bare Ru(0001) surface, surface Ru atom (bonded to 9 Ru, and to O and C of the adsorbate; level with the adsorbate-free surface's top heavy atom; one of 3 alike) beside intact adsorbed Cr(CO)6, θ = 0.99 nm⁻² | PBEsol ΔSCF on r2SCAN+rVV10 geometries (remark: its lab check passed, but had no case like this; at best metastable, as a reacted form is lower) | Ru 3d5/2 BE (vs. E_F, one-point calibration to experiment) 279.96 eV | Ru 3d5/2 core-level shift with respect to the substrate line -0.04 eV